crystal & space group & theory & plasma frequency [eV] & rms Fermi velocity [×10⁵ m/s] & resistivity times mean free path [×10⁻¹⁶ Ω m²] & lowest plasma frequency [eV] & highest plasma frequency [eV] & resistivity times mean free path along best axis [×10⁻¹⁶ Ω m²] \\
\hline
Nb6 Pd1 Ta5 & Immm, No. 71 & DFT-r2SCAN & 5.46 & 4.56 & 8.18 & 4.91 & 6.37 & 6.34 \\